First-principles data

Compound, System, Functional, Remark, "ΔE_B(O 1s, initial state) with respect to the pristine-film O average [eV]", Initial-state O 1s core-level binding energy shift relative to the same atom in the defect-free structure [eV]
low-density a-InGaZnO4 model with ρ = 4.75 g·cm⁻³, "O atom (bonded to 2 Ga and 1 Zn; 3.77 Å from the defect) at an O vacancy (charge +2; the missing O was bonded to 1 In, 1 Ga and 1 Zn; nearest metals Zn at 2.0 Å, In at 2.3 Å, Ga at 2.9 Å, Zn at 3.2 Å and Ga at 3.3 Å)", DFT (r2SCAN), "not checked against measurements; a learned potential made the glass; without the cell's charged background, about 0.2 eV higher per unit of positive charge; with the core hole its sign may differ", 0.83, 0.22